Computed values

When CsK2Sb (Fm-3m) is measured, the band gap is 1.0 eV (cubic, p-type photocathode). According to DFT (PBEsol), cubic cesium potassium antimonide (compare: elements) has a DFT energy gap at the PBEsol level of 1.07 eV.

At the DFT (PBEsol) level, Zr₄IrSi₄ (space group C2/m, No. 12) (compare: mixture) shows a DFT energy gap at the PBEsol level of 0.00 eV.